Computed values

At the rMS-RPBEl level, the point defect Pb_In in Pd₂InS₃ [P3̄m1] (1/6 substitution) shows a N(E) within ~0.4 eV of E_F of 0.429 states/eV per atom.

According to DFT-r2SCAN, the point defect Va_Ge (q = 0) (site 2 of 2) in ordered Sn₀.₅Ge₀.₂Si₀.₃ [Imm2] (supercell size: 30 atoms) has a N(E) within ~0.4 eV of E_F of 0.220 states/eV per atom.